Rh in place of one Si atom 4.6 Å below the Si/Ti-terminated C54-TiSi2(131) surface, axes a < b < c | rev-vdW-DF2 | height of Rh above the clean surface's top atoms: -4.54 Å | displacement of Rh from the lattice site: 0.10 Å | distance from Rh to the nearest Si: 2.51 Å | distance from Rh to the nearest Ti: 2.55 Å | Bader charge of Rh: -0.99 e | largest displacement of a host atom: 0.11 Å
Rh substituting for one Si atom at a depth of 1.6 Å in Ni/Si-terminated NiSi(010), c > a > b cell setting | rev-vdW-DF2 (remark: a host atom moved far off its site) | height of Rh above the clean surface's top atoms: -1.30 Å | displacement of Rh from the lattice site: 0.72 Å | distance from Rh to the nearest Si: 2.27 Å | distance from Rh to the nearest Ni: 2.46 Å | Bader charge of Rh: -0.71 e | largest displacement of a host atom: 1.47 Å